Simulation summary

| compound | symmetry | system | measured | method | remark | result |
|---|---|---|---|---|---|---|
| HfS$_3$ | #11 | +1% strain applied along the [100] axis | unstrained HfS3 (P21/m): highest zone-centre phonon = 524 cm⁻¹ (298 K, Ag mode, Raman) | HSE06+D3 | without LO-TO splitting | highest zone-center phonon frequency 554 cm-1 |
| LaGeN$_2$F | #63 | under uniaxial strain of -2.4% in the [100] direction, other dimensions fixed | - | PET-OMat-S (machine-learned potential) | - | energy relative to the unstrained cell 3.814 meV/atom; uniaxial stress, positive in tension -3.093 GPa |